crystal	space group	case	method	remark	result
tetragonal Ir4B3H	I4/mcm	(112) surface	DFT (PBEsol)	perhaps lowered by a distortion	specific surface energy 0.45 J m-2
CaBi2O6	P-31m	(0001) surface, on: anion	DFT (r2SCAN)	-	H adsorption energy at an anion site -1.09 eV
rhombohedral K4Hg2PoSe	R-3m	-	hybrid DFT (HSE06)	-	calculated minimum direct band gap 2.11 eV; calculated E_g^SOC 1.62 eV
tetragonal YAu3	I4/mmm	-	DFT (r2SCAN)	-	total magnetic moment per atom 0.00 μ_B/atom
tetragonal Ti3Fe2Hg2	I4/mmm	-	DFT (r2SCAN)	-	Wulff-averaged surface energy 1.05 J m-2; area fraction of the dominant facet family in the Wulff shape 52 %; elongation of the Wulff shape 1
KCa2Au4	I4/mmm	-	DFT (PBEsol)	-	mass per unit volume 9.05 g/cc; energy relative to the most stable decomposition products 57 meV atom⁻¹; total DOS at the Fermi energy 0.36 per eV per atom
monoclinic TlInS2	-	-	r2SCAN+rVV10	-	rigidity modulus 10 GPa; Young's modulus 26 GPa
tetragonal LaPt3P	P4/nmm	(201) surface	learned potential, on a structure that it relaxed and DFT didn't	-	machine-learning force field (MLFF) adsorption energy ΔE_ads of O at a geometry relaxed only with the MLFF 0.25 eV
tetragonal Ca6CoFe(SeO3)8	I-4	-	r2SCAN+U	the magnetic order is undecided	total magnetic moment per atom 0.17 μ_B/atom
orthorhombic Nb4PtZn2	Cmmm	(011) surface	DFT (r2SCAN)	-	specific surface energy 2.22 J m-2
Ta4Ni4In3Ga	P-43m	(310) surface, no spin	DFT (PBEsol)	may be polar	specific surface energy 2.36 J m-2
rhombohedral Y9Bi2RuSe6	R-3	(2-1-16) surface	learned potential, on a structure that it relaxed and DFT didn't	-	machine-learning force field (MLFF) adsorption energy ΔE_ads of N at a geometry relaxed only with the MLFF -1.87 eV